Computed values

- tetragonal ordered Hf0.5Zr0.5Au (space group P4mm), neutral interstitial O, 32-atom cell, μi = μi(pure element): r²SCAN+rVV10 (remark: doubtful: it includes the strain energy of another functional's geometry) formation enthalpy -5.31 eV
- (001)-oriented tetragonal YNi2Zn4 surface (space group P42/mnm), 6.0 Å slab: r2SCAN electronic density of states near the Fermi level (within about 0.2 eV) 0.468 states/eV per atom
- (110)-oriented monoclinic Ba3Zn4Ge2 surface (space group C2/m), 4.1 Å slab: PBEsol vacuum work function 1.87 eV
- (110)-oriented monoclinic CaTi2WO8 surface (space group C2/m), 14.1 Å slab: PBEsol+DMFT largest long-lived d-shell local moment in the paramagnetic state 0.056 μB, largest instantaneous d-shell magnetic moment 1.228 μB
- monoclinic bismuth diselenide (space group C2/m), 2D sheet, 3-layer-thick film: HSEsol+SOC computed min. direct gap 1.058 eV
- (11-20)-oriented hexagonal SrCuBi surface (space group P-6m2), 13.6 Å slab: r²SCAN+rVV10+SOC (remark: doubtful: it includes the strain energy of another functional's geometry) surface energy per unit area 0.87 J m-2
- (11-20)-oriented rhombohedral Be6NiZn surface (space group R-3m), 3.7 Å slab: r2SCAN surface energy per unit area 1.74 J m-2
- TmNi2P2 (space group I4/mmm), (100) surface, 3.8 Å film: vdW-DF-cx+U+SOC (remark: doubtful: it includes the strain energy of another functional's geometry) surface energy per unit area 1.62 J m-2
- monoclinic GaAl4As4Sb (space group Cm): LAK V/N 25.0 A^3/atom
- (11-20)-oriented hexagonal MnFe2Co surface (space group P-6m2), 6.1 Å slab: PBEsol (remark: doubtful) vacuum work function 4.27 eV
- (110)-oriented tetragonal ordered Hf0.8Zr0.2C surface (space group I4/mmm), 9.2 Å slab: PBEsol surface energy per unit area 1.96 J m-2
- (001)-oriented orthorhombic Ir2Ni surface (space group Immm), 11.7 Å slab: HSE06 computed band gap Eg 0.00 eV